1. gas-phase ion-pair formation e⁻ + ZrF2(NMe2)2 → ZrF2(NMe2)⁻ + NMe2⁺ (rearranged) + e⁻: B2GP-PLYP-D3(BJ)//ωB97X-D3(BJ) (remark: not checked against measurements) thermochemical reaction threshold ΔE(0 K) 8.97 eV
2. the product complex of the gas-phase ligand exchange HfH3(CH3O) + SiH4 → HfH4 + SiH3OCH3, singlet: ωB97X-D3(BJ) Si-O internuclear distance for the bond formed in going from reactants to products 1.74 angstrom, Si-O Mayer bond order (bond formed by the reaction) 0.73
3. clean (0001) surface of β-Si₃N₄, O atom (bonded to C; O-C 1.16 Å) of intact adsorbed dicobalt hexacarbonyl tert-butylacetylene, coverage 0.67 × 10¹⁴ cm⁻²: PBEsol ΔSCF on r2SCAN+rVV10 geometries (remark: its lab check passed, but had no case like this; the surface is metastable, as it has a lower form; partly dissociated, with a bond stretched by over 18%; at best metastable, as a reacted form is lower; a bond of the surface opens) O 1s binding energy (referenced to the vacuum level of the adsorbate-free surface, calibrated to one measured line) 537.68 eV
4. interstitial Mn atom in organosilicate glass (SiCOH) with CH3:Si = 1:1, net charge +1, mean of the cells: PBEsol on r2SCAN geometries (remark: not checked against measurements; the glass is a bond-switching model) ΔE‡ for 10 Å migration from the lowest-energy site 1.02 eV
5. reaction Rh(CH2CHCH2)(CO)2* → Rh(CO)2* + CH2CHCH2* on Si-terminated MnP-type RhSi(011) (axes b < a < c) precovered with 7.6 Cl per nm², surface cell area 1.58 nm²: optB88-vdW//rev-vdW-DF2 (remark: the same calculation in rev-vdW-DF2 missed its lab check on clean surfaces' barriers; the layer rearranges into a higher form than its reference, and a lower one may exist; the barrier may be too high, as the path starts above the reactants' lowest state) activation barrier relative to the adsorbed reactant 0.61 eV
6. ZrCl₄* on bixbyite Y₂O₃(111) fluorinated to 9.3 F per nm², not dissociated, surface concentration 0.52E14 cm-2: r2SCAN+rVV10 (remark: one of several forms of this termination) deformation energy of the substrate 1.60 eV, adsorbate distortion energy 2.14 eV, interaction term of the adsorption energy, with adsorbate and surface in their deformed geometries -6.45 eV, nonlocal dispersion contribution to the adsorption energy -0.49 eV, change in zero-point energy upon adsorption 0.03 eV, harmonic wavenumber of the highest-frequency adsorbate mode 401 cm^-1
7. reaction SiH3N(CH3)2* → SiH2N(CH3)2* + H* on Si-terminated IrSi(011) (axes b < a < c) precovered with 3.8 N(CH3)2 per nm², surface cell area 1.57 nm²: rev-vdW-DF2 (remark: the layer rearranges into a higher form than its reference, and a lower one may exist) silicon-hydrogen distance in the activated complex (bond being broken) 1.55 angstrom, imaginary frequency of the transition state (magnitude, rigid slab) 80 cm^-1, q_ads(TS), net Bader charge -0.06 e, ZPE difference between transition state and initial state -0.07 eV
8. diamond cubic Si (No. 227), Ga_{Si}-Au_{Si} pair, charge -1, spin 1/2, about Cs symmetry, nucleus: Si with 4 Si at 2.36 Å, 3.83 Å from the atom with the most spin, mean of 2 alike: HSE06 (remark: the isotropic part lacks core polarization) isotropic hyperfine interaction with the ²⁹Si nucleus -25.9 MHz, silicon-29 dipolar hyperfine coupling constant (A∥ − A_iso)/2 -4.17 MHz